Calculated properties

Task: estimate the r2SCAN+U result for sarcopside-type nickel phosphate (temperature: 300 K).
Answer: cubic forces at classical thermal displacements percent of harmonic 13, four phonon percent of heat carrying phonons scattering 4 and tunnelling percent of conductivity 4

Task: estimate the r2SCAN meta-GGA result for NiGa2S4 (space group C2) (at 600 K).
Answer: cubic forces at classical thermal displacements percent of harmonic 27, four phonon percent of heat carrying phonons scattering 15 and tunnelling percent of conductivity 10

Q: What does r2SCAN+U give for MnSc2SnO6 (space group R3) (temperature: 300 K)?
A: The cubic forces at classical thermal displacements percent of harmonic is 15, the four phonon percent of heat carrying phonons scattering is 5 and the tunnelling percent of conductivity is 3.

Q: What does r2SCAN meta-GGA give for LiMgVO4 (space group Cmcm) (temperature: 300 K)?
A: The cubic forces at classical thermal displacements percent of harmonic is 16, the four phonon percent of heat carrying phonons scattering is 8 and the tunnelling percent of conductivity is 6.